Computed values

1. triclinic VN3S2Br2 (P-1): r2SCAN+rVV10 nearest neighbours (N–S) 1.58 Å, nearest neighbours (V–N) 1.72 Å, nearest neighbours (V–Br) 2.41 Å
2. orthorhombic Ca3Pd4Sn4 (Immm): r²SCAN nearest neighbours (Pd–Sn) 2.63 Å, nearest neighbours (Ca–Sn) 3.26 Å, nearest neighbours (Ca–Pd) 3.32 Å
3. AgV4S8 (F-43m): r²SCAN nearest neighbours (V–S) 2.34 Å, nearest neighbours (Ag–S) 2.40 Å
4. monoclinic CuGeS3 (P21/m): r2SCAN+rVV10 nearest neighbours (Ge–S) 2.22 Å, nearest neighbours (Cu–S) 2.28 Å
5. rhombohedral AgPuCl6 (R-3): r2SCAN+rVV10 nearest neighbours (Pu–Cl) 2.53 Å, nearest neighbours (Ag–Cl) 2.66 Å
6. CaPd2SiP (I4mm): r²SCAN nearest neighbours (Si–P) 2.23 Å, nearest neighbours (Pd–Si) 2.44 Å, nearest neighbours (Ca–P) 3.10 Å
7. tetragonal MgPtCu2 (I-4m2): r²SCAN nearest neighbours (Mg–Cu) 2.68 Å, nearest neighbours (Mg–Pt) 2.68 Å, nearest neighbours (Pt–Cu) 2.68 Å
8. hexagonal IrZnIn2 (P63/mmc): r²SCAN nearest neighbours (Ir–Zn) 2.57 Å, nearest neighbours (Ir–In) 2.85 Å
9. hexagonal Mn4ZnInC2 (P-6m2): r²SCAN nearest neighbours (Mn–C) 1.99 Å, nearest neighbours (Mn–Zn) 2.70 Å, nearest neighbours (Mn–In) 2.86 Å
10. monoclinic RbHgCdBr5 (C2/c): r2SCAN+rVV10 nearest neighbours (Hg–Br) 2.63 Å, nearest neighbours (Cd–Br) 2.68 Å, nearest neighbours (Rb–Br) 3.36 Å
11. Y4AsS3 (Pm-3m): r²SCAN nearest neighbours (Y–As) 2.80 Å, nearest neighbours (Y–S) 2.80 Å
12. hexagonal Cs4KNaSb2 (P-6m2): r2SCAN+rVV10 nearest neighbours (K–Sb) 3.46 Å, nearest neighbours (Na–Sb) 3.46 Å, nearest neighbours (Cs–Cs) 3.96 Å
13. cubic Sc12Co6Te (Im-3): r²SCAN nearest neighbours (Co–Co) 2.15 Å, nearest neighbours (Sc–Co) 2.41 Å, nearest neighbours (Sc–Te) 3.26 Å
14. orthorhombic Ba2InGeTe5 (Cmc21): r2SCAN+rVV10 nearest neighbours (Ge–Te) 2.66 Å, nearest neighbours (In–Te) 2.77 Å, nearest neighbours (Ba–Te) 3.46 Å
15. monoclinic Sr2CmNbO6 (P21/c): r²SCAN nearest neighbours (Nb–O) 2.00 Å, nearest neighbours (Cm–O) 2.32 Å, nearest neighbours (Sr–O) 2.50 Å
16. trigonal Rb6Mn3Cl14 (P3): r2SCAN+U+rVV10 nearest neighbours (Mn–Cl) 2.30 Å, nearest neighbours (Rb–Cl) 3.20 Å
17. tetragonal Mg4Ag (I4/m): r²SCAN nearest neighbours (Mg–Ag) 2.84 Å
18. orthorhombic Ca2LaIn3 (Cmmm): r²SCAN nearest neighbours (Ca–In) 3.28 Å, nearest neighbours (La–In) 3.37 Å
19. tetragonal VNi (P4/mmm): r²SCAN nearest neighbours (Ni–Ni) 2.50 Å, nearest neighbours (V–V) 2.50 Å
20. tetragonal ScIrGa5 (P4/mmm): r²SCAN nearest neighbours (Ir–Ga) 2.52 Å, nearest neighbours (Ga–Ga) 2.73 Å, nearest neighbours (Sc–Ga) 2.88 Å
21. tetragonal Cu2AsTe4 (P-42m): r2SCAN+rVV10 nearest neighbours (Cu–Te) 2.52 Å, nearest neighbours (As–Te) 2.64 Å
22. monoclinic Sc5TiC4 (C2/m): r²SCAN nearest neighbours (Sc–C) 2.21 Å, nearest neighbours (Ti–C) 2.27 Å
23. monoclinic U3F12·H2O (Cm): r2SCAN+U nearest neighbours (O–H) 0.97 Å, nearest neighbours (H–F) 1.84 Å, nearest neighbours (U–F) 2.22 Å
24. tetragonal Sc2Au3 (I4/mmm): r²SCAN nearest neighbours (Sc–Au) 2.83 Å